{"compound": "RaCuCdF7", "space_group": "P21/c", "method": "Boltzmann equation in r2SCAN+U", "remark": "without scattering by spins", "ratio of the best direction's lattice thermal conductivity to the worst's at 300 K by the Boltzmann equation in r2SCAN+U": 1.04, "lattice thermal conductivity in its worst direction at 300 K by the Boltzmann equation in r2SCAN+U [W/(m K)]": 0.80, "mean lattice thermal conductivity in r2SCAN+U at 300 K [W/(m K)]": 0.818}
{"compound": "Ni7Ge", "space_group": "Fm-3m", "method": "r²SCAN", "magnetic moment [μB per atom]": 0.47}
{"compound": "MgAl2Te4", "space_group": "I-4", "method": "r2SCAN+rVV10", "shear modulus [GPa]": 17, "Young's modulus [GPa]": 44}
{"compound": "LaNb3O9", "space_group": "C2/m", "method": "a fit to the RPA's screening (on r2SCAN's bands)", "inverse range of the screening [Å⁻¹]": 1.33}
{"compound": "ZnAl2Se4", "space_group": "Fd-3m", "method": "r²SCAN", "density [g/cm³]": 4.87, "energy above competing phases [meV/atom]": 42, "cohesive energy [eV/atom]": 3.63, "measured": "density = 4.84 g/cm³ (spinel, high-pressure phase, made at 4.5 GPa and 400 C, X-ray density)"}
{"compound": "HfCrB4", "space_group": "Cmmm", "system": "(221)-oriented surface", "method": "GGA-PBEsol", "work function [eV]": 4.53}
{"compound": "Hf5Sn4", "space_group": "P63/mcm", "method": "r2SCAN+rVV10", "shear modulus [GPa]": 73, "Young's modulus [GPa]": 182}
{"compound": "Ti3Ga2N", "space_group": "P4132", "method": "r²SCAN", "volume [Å³ per atom]": 13.3}
{"compound": "trirutile Li2TiF6", "method": "HSE06, on the structure from r2SCAN0", "electronic permittivity in HSE06": 2.28}
{"compound": "ScMn6Si6", "space_group": "P6/mmm", "method": "r²SCAN", "bulk modulus [GPa]": 163}
{"compound": "ordered Cd0.8Zn0.2Se", "space_group": "R3m", "method": "AMSET without the carriers' screening of phonons (r2SCAN's bands fitted to HSE06's, with spin-orbit coupling)", "mobility of electrons at 300 K by AMSET [cm²/(V s)]": 392, "peak power factor with electrons at 300 K by AMSET [μW/(cm K²)]": 2.7, "Seebeck coefficient with 10¹⁹ electrons per cm³ at 300 K by AMSET [μV/K]": -84, "peak figure of merit with electrons at 300 K for an assumed lattice": 0.07, "mobility of electrons at 300 K by AMSET along the second-best axis [cm²/(V s)]": 413, "rate at which polar phonons scatter electrons in the pure crystal at 300 K [per ps]": 34.5}
{"compound": "Hf4InC3", "space_group": "P63/mmc", "method": "r2SCAN, from the Fermi surface", "mean plasma frequency [eV]": 3.29}